Computed values

amorphous Ga2O3 (a-Ga2O3), Ga atom (bonded to 5 O; 3.88 Å from the defect) at an O vacancy (charge +2; the missing O was bonded to 3 Ga; nearest metals Ga at 2.2 Å, Ga at 2.3 Å, Ga at 2.7 Å, Ga at 3.3 Å and Ga at 3.8 Å); r2SCAN (remark: not checked against measurements; a learned potential made the glass; without the cell's charged background, about 0.2 eV higher per unit of positive charge; with the core hole its sign may differ); initial-state Ga 1s binding-energy shift (relative to its element's mean in the defect-free film) 0.21 eV; initial-state Ga 1s binding-energy shift (relative to the same atom without the defect) 0.47 eV
the reaction SiH3N(C(CH3)(NCH(CH3)2))(CH(CH3)2)* → SiH2N(C(CH3)(NCH(CH3)2))(CH(CH3)2)* + H* on Ni/Si-terminated NiSi(111); RPBE//rev-vdW-DF2; energy of the transition state relative to the gas-phase reactant 1.03 eV
W native oxide, modeled as a-WO3 with 4.1 OH/nm², reaction MoCl5 → MoCl4* + Cl* at a full inhibitor layer of butylphosphonic acid (bound by BuPO3H2 + OH* → PC4H10O3* + H2O; 1.4 per nm²), less one molecule per cell,, slab cell with a surface area of 1.46 nm²; HSE06-D3(BJ)//r²SCAN+rVV10 (remark: not checked against measurements; one patch of a glass that a learned potential made); reaction energy (from the separated reactants to the adsorbed products) -1.03 eV
bixbyite In2O3 in Ia-3, Be on In's site, on the In site with 6 O neighbours at a mean 2.19 Å, net spin 1 μB at charge 0 and 0 μB at charge -1; r2SCAN (remark: the same atoms are lower as another defect; from an extrapolated curve; such values missed their lab check); relaxation energy (charge 0, from the geometry of charge -1) 0.46 eV; Huang Rhys factor (charge 0, from the geometry of charge -1) 13
amorphous Al2O3, one H2 molecule, at one cell's bottleneck, in a ring of 4 Al and 4 O atoms, centred 1.73 Å from the nearest atom of the undisturbed glass, closest contact H to Al 1.83 Å, at the transition state; r²SCAN+rVV10 (remark: a learned potential made the glass); harmonic wavenumber of the guest with the glass held still (highest mode) 4090 cm-1; harmonic wavenumber of the guest with the glass held still (2nd highest mode) 1340 cm-1; harmonic wavenumber of the guest with the glass held still (3rd highest mode) 1250 cm-1; harmonic wavenumber of the guest with the glass held still (4th highest mode) 1160 cm-1; harmonic wavenumber of the guest with the glass held still (5th highest mode) 810 cm-1
TiN (titanium nitride) in Fm-3m, #225, Ru interstitial migration; PBEsol on r²SCAN geometries (remark: not checked against measurements); migration barrier (in all three dimensions) 0.71 eV; solution energy at the highest saddle (against bulk Ru) 10.36 eV
oxygen vacancy (V_O) in amorphous indium gallium zinc oxide with In:Ga:Zn = 1:1:2, 162-atom supercell, sample 5; HSE06 + transition-state theory with r²SCAN prefactors (remark: a learned potential made the glass; not checked against measurements); activation energy of the defect's diffusivity (charge +2, 100 to 400 °C) 1.24 eV; log10 of the diffusivity's Arrhenius prefactor in cm²/s (charge +2, 100 to 400 °C) -1.7
t-phase HfO2 (space group P42/nmc) with 6.25 cation% Al and 6.25 cation% Nb, stress-free, Hf28Al2Nb2O64 SQS supercell, one configuration; r²SCAN+rVV10 (remark: this method missed its lab check; the tetragonal cell is distorted, and is tetragonal only on average); energy relative to the polar Pca21 phase 26.7 meV per formula unit
gas-phase dissociative ionization e⁻ + Sb(OMe)2 → Sb(OMe) + OCH3⁺ (rearranged) + 2 e⁻; r²SCAN-D4//ωB97X-D3(BJ) (remark: not checked against measurements); thermochemical threshold energy at 0 K 10.13 eV
a single Rh adatom at an A step (with a square microfacet), with Mg in every second site of its edge, of Rh(111); RPBE (remark: the same calculation in r2SCAN+rVV10 missed its lab check on metal adatoms; the adatom is metastable, as it's lower once it enters or rearranges the surface; the added element's arrangement is assumed); adsorption energy at the step's foot, from the free atom (negative if bound) -4.682 eV
Mn–Co pair (neutral atoms, isolated), lowest-energy electronic solution found, vs. two non-interacting atoms; scalar-relativistic Hartree-Fock (remark: not checked against measurements); interaction energy (2 Å apart) 3.505 eV
dissociative electron ionisation of an isolated IrCl2(OH) molecule into IrCl(OH)⁺, atomic chlorine and 2 outgoing electrons; ωB97M-V//ωB97X-D3(BJ) (remark: not checked against measurements; includes a large, rough spin-orbit shift; a ground state's spin is unsure; spin-contaminated); thermochemical threshold energy at 0 K 12.11 eV